Simulation summary

Mg3Y3Hg3TlIn2 (Imm2), +0.75% shear strain between [010] and [001]
functional: MACE-MPA-0 (machine-learned potential)
total energy per atom referenced to zero strain: 0.089 meV per atom
shearing stress (τ): 0.159 GPa

rhombohedral BaNiTe2O8 (#148), spins parallel
functional: PBEsol0
remark: doubtful
computed bandgap energy: 3.05 eV

HfSn2SiO8 (Pmmn)
functional: AM05
computed bandgap energy: 1.93 eV

rhombohedral As4Te3 (#166)
functional: PBEsol
density of states within about 0.2 eV of the Fermi energy: 0.106 states/eV per atom

sulvanite-type Cu3TaS4 (P-43m)
functional: optB88-vdW
electron effective mass: 1.24 m_e

bcc elemental tantalum, +2.25% shear strain between [001] and [110]
functional: EAM (force field)
total energy per atom referenced to zero strain: 2.489 meV per atom
shearing stress (τ): 1.982 GPa

tetragonal YTaN2O (#99), at 10 GPa
functional: HSE12s+SOC
Debye temperature from elastic constants: 431.5 K

orthorhombic intermetallic Ru2Sn3Pb (#42)
functional: r²SCAN+rVV10
density of states within about 0.2 eV of the Fermi energy: 0.658 states/eV per atom

monoclinic intermetallic Ba2PtCu (#11)
functional: OFR2
formation energy per atom: -0.45 eV/atom

monoclinic In5AlP4Sb2 (#8), +0.5% uniaxial strain along [010]
functional: HSE06
computed direct band gap: 0.472 eV

monoclinic ordered InP0.375Sb0.625 (#8), Cm order with 42% unlike pairs
functional: r2SCAN
formation energy per atom: -0.25 eV/atom

SrCaMgPAs (Cmc21)
functional: PBEsol+D3(BJ)
computed bandgap energy: 1.17 eV

tetragonal intermetallic TaTi2Mo3 (#139)
functional: PBEsol
remark: without LO-TO splitting
highest Γ-point phonon frequency: 264 1/cm

monoclinic intermetallic TaTiNbMo3 (#11)
functional: r2SCAN
density of states within about 0.4 eV of the Fermi energy: 0.920 states/eV per atom
ΔE relative to the P2/m configuration: -6.118 meV per atom

rhombohedral lanthanum nickel cadmium oxide (La2NiCdO6) (#148)
functional: r2SCAN
ρ: 7.139 g/cm³
mean nearest-neighbor separation: 2.022 angstrom
unit cell dimension a: 5.757 angstrom
unit cell dimension c: 13.25 angstrom
average nearest-neighbor distance at the 6-coordinate Cd site: 2.230 angstrom

cubic Ne (neon) (#225)
functional: LDA
mean atomic volume: 14.3 A^3/atom

InSnTe (R-3m)
functional: LDA
mean atomic volume: 34.5 A^3/atom

monoclinic Sb3Al5PAs7 (#6)
functional: r2SCAN
reflectivity R(λ = 589 nm): 40.63 %
optical constant n at 589 nm: 3.837
k at 589 nm: 1.567
optical constant n at 193 nm: 1.252
k at 193 nm: 2.381

tetragonal intermetallic ZnGa3 (#123), +1.5% uniaxial strain along [110], other dimensions held
functional: r2SCAN
remark: doubtful
total energy per atom referenced to zero strain: 1.214 meV per atom

rhombohedral C4Cl3CoO4Ge (#146), at 1.5 GPa
functional: r²SCAN+D3(BJ)
lowest Γ-point phonon frequency excluding acoustic modes (imaginary reported as negative): 71.20 1/cm

cubic intermetallic CoAu3 (#221), on the lattice of CoPt3
functional: r²SCAN+rVV10
density of states within about 0.2 eV of the Fermi energy: 0.334 states/eV per atom
average electron speed at the Fermi level: 7.228 10⁵ m/s
largest local magnetic moment (spin contribution): 1.951 Bohr magnetons

tetragonal intermetallic Ti8Sn (#139)
functional: r2SCAN
mean atomic volume: 17.7 A^3/atom

orthorhombic SnGeO3 (#63)
functional: HSE06
mean atomic volume: 13.2 A^3/atom

orthorhombic ordered Os2Si1.5Ge1.5 (#21)
functional: PET-OMat-S+D3(BJ) (machine-learned potential)
formation energy per atom: -0.26 eV/atom